Boltzmann equation in PET-OMat, on a structure that the potential relaxed and DFT didn't, with Cs's mass set to 204 run on CsPuO4 (P21/c), temperature: 300, mass of: Cs, mass: 204.0 (remark: without scattering by spins) finished: direction-averaged lattice thermal conductivity κ_lat at room temperature from the phonon BTE with a machine learning potential and one element's atomic mass altered = 1.03 W/m·K, phonon thermal conductivity κph in the best heat-conducting direction at room temperature with the mass of one atomic species altered (Boltzmann transport, machine learning interatomic potential) = 1.48 W/m·K, phonon thermal conductivity κph in the lowest-κ direction at room temperature, from the Boltzmann equation with an ML potential and a modified mass for one element = 0.29 W/m·K, κL,max/κL,min at room temperature with the mass of one element altered (MLIP, BTE) = 5.17, average isotopically pure lattice thermal conductivity at room temperature (BTE, machine-learning potential, atomic mass of one element changed) = 1.03 W/m·K, κL along a at room temperature (MLIP + BTE, one element's mass changed) = 0.29 W/m·K
Boltzmann equation in PET-MAD, on a structure that the potential relaxed and DFT didn't, with Be's mass set to 24.3 run on BeMgTe2 (#33), temperature: 300, mass of: Be, mass: 24.3 finished: direction-averaged lattice thermal conductivity κ_lat at room temperature from the phonon BTE with a machine learning potential and one element's atomic mass altered = 13.86 W/m·K, phonon thermal conductivity κph in the best heat-conducting direction at room temperature with the mass of one atomic species altered (Boltzmann transport, machine learning interatomic potential) = 14.83 W/m·K, phonon thermal conductivity κph in the lowest-κ direction at room temperature, from the Boltzmann equation with an ML potential and a modified mass for one element = 13.28 W/m·K, κL,max/κL,min at room temperature with the mass of one element altered (MLIP, BTE) = 1.12, average isotopically pure lattice thermal conductivity at room temperature (BTE, machine-learning potential, atomic mass of one element changed) = 15.54 W/m·K, phonon ⟨Γ/ω⟩ at room temperature (MLIP, BTE, modified mass for one element) = 0.52 %
Boltzmann equation in PET-OMat, on a structure that the potential relaxed and DFT didn't, with Mn's mass set to 220 run on MnO6Pt3 (#65), temperature: 300, mass of: Mn, mass: 220.0 finished: direction-averaged lattice thermal conductivity κ_lat at room temperature from the phonon BTE with a machine learning potential and one element's atomic mass altered = 21.93 W/m·K, phonon thermal conductivity κph in the best heat-conducting direction at room temperature with the mass of one atomic species altered (Boltzmann transport, machine learning interatomic potential) = 30.86 W/m·K, phonon thermal conductivity κph in the lowest-κ direction at room temperature, from the Boltzmann equation with an ML potential and a modified mass for one element = 14.94 W/m·K, κL,max/κL,min at room temperature with the mass of one element altered (MLIP, BTE) = 2.07, average isotopically pure lattice thermal conductivity at room temperature (BTE, machine-learning potential, atomic mass of one element changed) = 22.11 W/m·K, phonon ⟨Γ/ω⟩ at room temperature (MLIP, BTE, modified mass for one element) = 0.68 %
Boltzmann equation in PET-MAD, on a structure that the potential relaxed and DFT didn't, with Al's mass set to 65.4 run on AlGaN2 (#33), temperature: 300, mass of: Al, mass: 65.4 finished: direction-averaged lattice thermal conductivity κ_lat at room temperature from the phonon BTE with a machine learning potential and one element's atomic mass altered = 176.48 W/m·K, phonon thermal conductivity κph in the best heat-conducting direction at room temperature with the mass of one atomic species altered (Boltzmann transport, machine learning interatomic potential) = 180.49 W/m·K, phonon thermal conductivity κph in the lowest-κ direction at room temperature, from the Boltzmann equation with an ML potential and a modified mass for one element = 171.68 W/m·K, κL,max/κL,min at room temperature with the mass of one element altered (MLIP, BTE) = 1.05, average isotopically pure lattice thermal conductivity at room temperature (BTE, machine-learning potential, atomic mass of one element changed) = 196.03 W/m·K, phonon ⟨Γ/ω⟩ at room temperature (MLIP, BTE, modified mass for one element) = 0.25 %
Boltzmann equation in PET-MAD, on a structure that the potential relaxed and DFT didn't, with Sb's mass set to 92.9 run on AlSbO4 (aluminum antimonate) (#109), temperature: 300, mass of: Sb, mass: 92.9 finished: direction-averaged lattice thermal conductivity κ_lat at room temperature from the phonon BTE with a machine learning potential and one element's atomic mass altered = 28.42 W/m·K, phonon thermal conductivity κph in the best heat-conducting direction at room temperature with the mass of one atomic species altered (Boltzmann transport, machine learning interatomic potential) = 33.90 W/m·K, phonon thermal conductivity κph in the lowest-κ direction at room temperature, from the Boltzmann equation with an ML potential and a modified mass for one element = 25.68 W/m·K, κL,max/κL,min at room temperature with the mass of one element altered (MLIP, BTE) = 1.32, average isotopically pure lattice thermal conductivity at room temperature (BTE, machine-learning potential, atomic mass of one element changed) = 28.59 W/m·K, phonon ⟨Γ/ω⟩ at room temperature (MLIP, BTE, modified mass for one element) = 0.75 %
Boltzmann equation in PET-MAD, on a structure that the potential relaxed and DFT didn't, with K's mass set to 204.4 run on BiK2Sc5Te10 (#12), temperature: 300, mass of: K, mass: 204.4 finished: direction-averaged lattice thermal conductivity κ_lat at room temperature from the phonon BTE with a machine learning potential and one element's atomic mass altered = 0.74 W/m·K, phonon thermal conductivity κph in the best heat-conducting direction at room temperature with the mass of one atomic species altered (Boltzmann transport, machine learning interatomic potential) = 1.18 W/m·K, phonon thermal conductivity κph in the lowest-κ direction at room temperature, from the Boltzmann equation with an ML potential and a modified mass for one element = 0.38 W/m·K, κL,max/κL,min at room temperature with the mass of one element altered (MLIP, BTE) = 3.08, average isotopically pure lattice thermal conductivity at room temperature (BTE, machine-learning potential, atomic mass of one element changed) = 0.75 W/m·K, phonon ⟨Γ/ω⟩ at room temperature (MLIP, BTE, modified mass for one element) = 3.12 %
Boltzmann equation in PET-MAD, on a structure that the potential relaxed and DFT didn't, with Sn's mass set to 178.5 run on HfSnO4 (Cmmm), temperature: 300, mass of: Sn, mass: 178.5 finished: direction-averaged lattice thermal conductivity κ_lat at room temperature from the phonon BTE with a machine learning potential and one element's atomic mass altered = 33.59 W/m·K, phonon thermal conductivity κph in the best heat-conducting direction at room temperature with the mass of one atomic species altered (Boltzmann transport, machine learning interatomic potential) = 44.26 W/m·K, phonon thermal conductivity κph in the lowest-κ direction at room temperature, from the Boltzmann equation with an ML potential and a modified mass for one element = 27.71 W/m·K, κL,max/κL,min at room temperature with the mass of one element altered (MLIP, BTE) = 1.60, average isotopically pure lattice thermal conductivity at room temperature (BTE, machine-learning potential, atomic mass of one element changed) = 34.62 W/m·K, phonon ⟨Γ/ω⟩ at room temperature (MLIP, BTE, modified mass for one element) = 1.03 %
Boltzmann equation in PET-MAD, on a structure that the potential relaxed and DFT didn't, with Pt's mass set to 72.6 run on AsLiO5Pt (#2), temperature: 300, mass of: Pt, mass: 72.6 finished: direction-averaged lattice thermal conductivity κ_lat at room temperature from the phonon BTE with a machine learning potential and one element's atomic mass altered = 24.50 W/m·K, phonon thermal conductivity κph in the best heat-conducting direction at room temperature with the mass of one atomic species altered (Boltzmann transport, machine learning interatomic potential) = 38.77 W/m·K, phonon thermal conductivity κph in the lowest-κ direction at room temperature, from the Boltzmann equation with an ML potential and a modified mass for one element = 3.84 W/m·K, κL,max/κL,min at room temperature with the mass of one element altered (MLIP, BTE) = 10.11, average isotopically pure lattice thermal conductivity at room temperature (BTE, machine-learning potential, atomic mass of one element changed) = 24.59 W/m·K, phonon ⟨Γ/ω⟩ at room temperature (MLIP, BTE, modified mass for one element) = 1.03 %